formula  space group  case  method  remark  result
dhcp K  #194  -  r²SCAN  -  D(E) averaged from about 0.2 eV below to about 0.2 eV above EF 0.744 states/eV per atom; average vF 8.383 10⁵ m/s
HfSi2Ti  #31  -  LDA  -  D(E) averaged from about 0.2 eV below to about 0.2 eV above EF 0.274 states/eV per atom
NaFeO2  R-3m  (11-20) surface, 7.1 Å film  RPBE  -  D(E) averaged from about 0.2 eV below to about 0.2 eV above EF 0.634 states/eV per atom; spin polarization P close to the Fermi level -32.80 %; largest atomic spin magnetic moment 2.837 μ_B
TiTe2  R3m  sheet, 4 layers  PBE+SOC  doubtful  D(E) averaged from about 0.2 eV below to about 0.2 eV above EF 0.555 states/eV per atom
GePt2Si  -  thin film exposing the (100) face, about 7 Å thick ({110} on the underlying tetragonal axes)  PBEsol+SOC  -  D(E) averaged from about 0.2 eV below to about 0.2 eV above EF 0.274 states/eV per atom
hexagonal MoP  -  -  LDA  -  D(E) averaged from about 0.2 eV below to about 0.2 eV above EF 0.402 states/eV per atom; average vF 6.072 10⁵ m/s
Nb2Mn  -  (0001) film, about 11 Å thick ({111} on the underlying cubic axes), with Ti for the outermost Nb  PBEsol  -  D(E) averaged from about 0.2 eV below to about 0.2 eV above EF 1.216 states/eV per atom; largest atomic spin magnetic moment 0.000 μ_B
MoSi4W  -  thin film exposing the (100) face, about 8 Å thick ({001} on the underlying tetragonal axes), with Al for the outermost Si  PBEsol  -  D(E) averaged from about 0.2 eV below to about 0.2 eV above EF 0.767 states/eV per atom